{"compound": "rearranged form of bare monoclinic HfO2(001), then modified (added HCl: 2.8 per nm²)", "system": "recoil ejection of HfCl from the surface, kick along the outward normal to the group HfCl as a whole, which has 5 Hf-O bonds to the surface and whose Hf lies 2.05 Å below the highest atom, 1.06 nm² cell at 0 K, one trajectory after a recoil of 17.85 eV, the departing fragment being the kicked atoms with any ligands that hung on them, less any that have broken away", "method": "r²SCAN molecular dynamics", "surface-normal kinetic energy of the escaping fragment at 122.8 fs [eV]": 2.90, "surface-normal kinetic energy of the escaping fragment at 157.3 fs [eV]": 1.89, "surface-normal kinetic energy of the escaping fragment at 196.3 fs [eV]": 1.77, "surface-normal kinetic energy of the escaping fragment at 236.8 fs [eV]": 1.60, "surface-normal kinetic energy of the escaping fragment at 282.94 fs [eV]": 1.09}